Calculated properties

compound  symmetry  case  functional  remark  result
Rh$_2$CuAl  I4/mmm  at the lattice parameters of Pt$_2$CuAl  DFT-r2SCAN  -  lowest zone-center optical phonon frequency (negative if imaginary) 113.0 1/cm
CB4Cl6O  R3m  -  r²SCAN+D3(BJ)  -  lowest zone-center optical phonon frequency (negative if imaginary) 34.10 1/cm
ordered In$_{0.5}$Ga$_{0.5}$S  R3m  -  r²SCAN+D3(BJ)  doubtful  lowest zone-center optical phonon frequency (negative if imaginary) 21.57 1/cm
BaAu2SiO3Se  P1  -  DFT-r2SCAN  -  lowest zone-center optical phonon frequency (negative if imaginary) 40.98 1/cm; average high-frequency dielectric constant 5.393; static refractive index n(0) averaged over directions 2.322
AgMnO$_2$  C2/m  -  MACE-MPA-0 (machine-learned potential)  not the ground state  lowest zone-center optical phonon frequency (negative if imaginary) 91.33 1/cm
NbWV$_4$  F-43m  -  DFT-HSE06  -  lowest zone-center optical phonon frequency (negative if imaginary) 171.6 1/cm
ordered Ga$_{1.5}$Al$_{0.5}$NAs  Cm  -  PET-OMat-S (machine-learned potential)  -  lowest zone-center optical phonon frequency (negative if imaginary) 46.40 1/cm
La$_2$InSn  P4/mmm  -  DFT-PBEsol  -  lowest zone-center optical phonon frequency (negative if imaginary) 74.07 1/cm